Calculated properties

Cs2Pt2In [Immm, no. 71] / the RPA on formation and cohesion (on r2SCAN's orbitals) / RPA formation energy: -0.21 eV per atom
Sc5Ta2N8 [C2/m, no. 12] / the RPA on formation and cohesion (on r2SCAN's orbitals) / RPA formation energy: -1.74 eV per atom / RPA atomization energy per atom: 6.68 eV per atom
TcAl6 [Cmcm, no. 63] / the RPA on formation and cohesion (on r2SCAN's orbitals) / RPA formation energy: -0.29 eV per atom / RPA atomization energy per atom: 4.04 eV per atom
B3 BeSe / the RPA on formation and cohesion (on r2SCAN's orbitals) / RPA formation energy: -1.04 eV per atom / RPA atomization energy per atom: 3.82 eV per atom; vs observed: cohesive energy = 725 kJ/mol (heats of formation)
CaCu5-type LaNi5 / the RPA on formation and cohesion (on r2SCAN's orbitals) / RPA formation energy: -0.24 eV per atom; vs observed: formation enthalpy = -158.9 kJ/mol, or -0.2745 eV/atom (298 K)
Heusler Fe2TiAl / the RPA on formation and cohesion (on r2SCAN's orbitals) (remark: from hcp Ti) / RPA formation energy: -0.40 eV per atom
ScTiNiSi2 [Pmmn] / the RPA on formation and cohesion (on r2SCAN's orbitals) (remark: from hcp Ti) / RPA formation energy: -0.70 eV per atom
HoScRe3Os [P63mc] / the RPA on formation and cohesion (on r2SCAN's orbitals) / RPA formation energy: -0.30 eV per atom
Re5RuN2 [Pmm2] / the RPA on formation and cohesion (on r2SCAN's orbitals) / RPA formation energy: -0.01 eV per atom / RPA atomization energy per atom: 6.94 eV per atom
TcGe [P213, no. 198] / the RPA on formation and cohesion (on r2SCAN's orbitals) / RPA formation energy: -0.21 eV per atom / RPA atomization energy per atom: 5.61 eV per atom
Lu3AlN [Pm-3m, no. 221] / the RPA on formation and cohesion (on r2SCAN's orbitals) / RPA formation energy: -0.87 eV per atom / RPA atomization energy per atom: 4.90 eV per atom
3C-GeC / the RPA on formation and cohesion (on r2SCAN's orbitals) / RPA formation energy: 0.25 eV per atom / RPA atomization energy per atom: 5.23 eV per atom
Heusler TiMnCo2 / the RPA on formation and cohesion (on r2SCAN's orbitals) (remark: from hcp Ti, α-Mn and ferromagnetic hcp Co) / RPA formation energy: -0.25 eV per atom
Zr2CdC [P63/mmc, no. 194] / the RPA on formation and cohesion (on r2SCAN's orbitals) (remark: from hcp Zr) / RPA formation energy: -0.62 eV per atom
Hf9N10 [C2/m, no. 12] / the RPA on formation and cohesion (on r2SCAN's orbitals) / RPA formation energy: -1.76 eV per atom / RPA atomization energy per atom: 7.27 eV per atom
O-form P2O5 / the RPA on formation and cohesion (on r2SCAN's orbitals) / RPA formation energy: -2.08 eV per atom / RPA atomization energy per atom: 4.79 eV per atom; vs observed: formation enthalpy = -3096 kJ/mol for P4O10, or -2.292 eV/atom (orthorhombic, 298 K); P4O10 (hexagonal, R3c): cohesive energy = 4.9512 eV per atom (0 K)
V4Mo3Tc [I4/mmm, no. 139] / the RPA on formation and cohesion (on r2SCAN's orbitals) / RPA formation energy: -0.19 eV per atom
La2IrSi3 [Fmmm, no. 69] / the RPA on formation and cohesion (on r2SCAN's orbitals) / RPA formation energy: -0.88 eV per atom
WCo2Zn [Fm-3m, no. 225] / the RPA on formation and cohesion (on r2SCAN's orbitals) (remark: from ferromagnetic hcp Co) / RPA formation energy: 0.10 eV per atom
W3Ge [P4/nmm] / the RPA on formation and cohesion (on r2SCAN's orbitals) / RPA formation energy: 0.05 eV per atom / RPA atomization energy per atom: 7.24 eV per atom
orthorhombic ZnGeN2 / the RPA on formation and cohesion (on r2SCAN's orbitals) / RPA formation energy: -0.33 eV per atom / RPA atomization energy per atom: 3.96 eV per atom
InGaS3 [R3m, no. 160] / the RPA on formation and cohesion (on r2SCAN's orbitals) / RPA formation energy: -0.78 eV per atom / RPA atomization energy per atom: 3.46 eV per atom
AuCu3-type MgPd3 / the RPA on formation and cohesion (on r2SCAN's orbitals) / RPA formation energy: -0.50 eV per atom / RPA atomization energy per atom: 3.52 eV per atom
SrMg3Rh2 [P6/mmm] / the RPA on formation and cohesion (on r2SCAN's orbitals) / RPA formation energy: -0.29 eV per atom / RPA atomization energy per atom: 3.11 eV per atom